Computed values

r²SCAN+U gives Ni₂PdTiO₆ (R3) an rms atomic displacement of nickel per Cartesian direction at 0 K of 0.038 angstrom, an rms atomic displacement of palladium per Cartesian direction at 0 K of 0.028 angstrom, an rms atomic displacement of titanium per Cartesian direction at 0 K of 0.039 angstrom and an rms atomic displacement of oxygen per Cartesian direction at 0 K of 0.052 angstrom.
r²SCAN and r²SCAN+rVV10 gives RbCaAs (P4/nmm) a maximum polar-mode LO frequency ωLO of 234 cm^-1.
r2SCAN meta-GGA gives Y₃BiO₇ (P1̄) (T/K = 300) an upper cut-off frequency enclosing 50% of the integrated spectral thermal conductivity κ(ω) of 50 cm^-1 and an upper cut-off frequency enclosing 90% of the integrated spectral thermal conductivity κ(ω) of 157 cm^-1.
r2SCAN meta-GGA gives antiperovskite Ce₃AlC (remark: without LO-TO splitting) a highest Γ-point phonon frequency of 289 cm^-1.